At the MS2 level, CdYZn4 (P6/mmm) shows a heat of formation of -0.27 eV per atom.